PBEsol predicts that CaSnC$_{2}$O$_{6}$ [#148] has a directional harmonic mean hole mass ⟨1/m$_{h}$*⟩⁻¹ of 2.359 mₑ, a polycrystalline shear modulus in the Voigt-Reuss-Hill approximation of 24.61 GPa, a Young's modulus (Voigt–Reuss–Hill average) of 66.64 GPa, a C11 of 136.9 GPa and a C12 of 66.20 GPa.

MACE-MPA-0 (machine-learned potential) gives Mo$_{2}$CuCo$_{5}$ [#38] a formation energy from the elements of 0.0 eV per atom.